Calculated properties

With transition-state theory on rev-vdW-DF2//r2SCAN+rVV10, we obtain for (cyclopentadienyl)tris(dimethylamido)hafnium adsorbed on Cl-terminated monoclinic HfO2(-111) (2.3 terminal and 6.9 bridging Cl nm⁻²) (in-plane cell area 1.31 nm²) (remark: not checked against measurements; includes the strain of a crowded layer) a log10[k_des,mol (s⁻¹)] at 150 °C of 12.4.